Simulation summary

With DFT (LDA), we obtain for Co5Al (P4/mmm) a cell volume per atom of 10 Å3/atom.

Calculations on hexagonal Lu₃NiGa₂Al₃ (P-62m) with SevenNet-l3i5 (machine-learned potential) (remark: without LO-TO splitting) yield a highest-frequency Γ mode without LO–TO splitting of 286 cm⁻¹.